In experiments on C3Y2 (Pu2C3 type, I-43d), the density is 5.09 g/cm³ (X-ray density; prepared at 70 kbar, 1300 C, X-ray diffraction).
Q: What does DFT-r2SCAN give for Pu2C3-type C$_{3}$Y$_{2}$ (+2.25% (001) biaxial strain)?
A: The density is 4.899 g/cm³, the mean distance to the nearest neighbour is 1.791 Å, the shortest distance from C to its first shell of neighbours is 1.325 Å, the longest distance from C to its first shell of neighbours is 1.338 Å and the strain normal to the (001) plane is -1.012 %.

Task: estimate the PBE+D3(BJ) result for In$_{2}$SeTe (space group R3m) (remark: without LO-TO splitting).
Answer: highest zone-center phonon 206 cm⁻¹

Task: estimate the rSCAN result for F$_{3}$Li$_{2}$Na (space group I4/mmm) (remark: doubtful).
Answer: hole mass (harmonic mean over directions) 2.382 m_e

Task: estimate the rigid-ion Morse (force field) result for Mg3ZnO4 (space group Cmmm).
Answer: shear modulus (Hill average) 103.6 GPa, Young's modulus (Hill average) 259.1 GPa, energy relative to the P4/mmm structure -0.55 meV/atom, Poisson's ratio (Hill average) 0.251, longitudinal speed of sound in a polycrystal 8.352 km/s and transverse speed of sound in a polycrystal 4.817 km/s